{"compound": "cubic cesium tribromogermanate", "system": "(310) surface plane, half a plane of CsGeBr termination above 2 Br", "method": "r2SCAN+rVV10", "isotropic surface stress f (tensile positive) [N/m]": -0.2}
{"compound": "trigonal V2Ca4O9", "space_group": "P-3c1", "system": "(0001) surface plane, Ca termination above 3 O", "method": "r2SCAN", "isotropic surface stress f (tensile positive) [N/m]": -1.4}
{"compound": "tetragonal Ag2GdSi2", "space_group": "I4/mmm", "system": "(101) surface plane, half a plane of Gd termination above Ag", "method": "r2SCAN", "isotropic surface stress f (tensile positive) [N/m]": 0.3}
{"compound": "orthorhombic CoTh", "space_group": "Cmcm", "system": "(110) surface plane, Th termination above Co", "method": "r2SCAN", "isotropic surface stress f (tensile positive) [N/m]": 1.5}
{"compound": "hexagonal Al5Ir2", "space_group": "P6_3/mmc", "system": "(10-10) surface plane, half a plane of Al termination above Al", "method": "r2SCAN", "isotropic surface stress f (tensile positive) [N/m]": 2.6}
{"compound": "monoclinic Mg2Ba3Sb4", "space_group": "C2/m", "system": "(001) surface plane, Ba termination above Sb", "method": "r2SCAN+rVV10", "isotropic surface stress f (tensile positive) [N/m]": -0.2}
{"compound": "RbHgSbSe3", "space_group": "P21/c", "system": "(010) surface, ending in half a plane of Hg over RbSe", "method": "r2SCAN+rVV10", "isotropic surface stress f (tensile positive) [N/m]": -0.3}
{"compound": "Sr4ZnIn3", "space_group": "P4/mmm", "system": "(100) surface, ending in half a plane of Sr over ZnIn3", "method": "r2SCAN", "isotropic surface stress f (tensile positive) [N/m]": 0.4}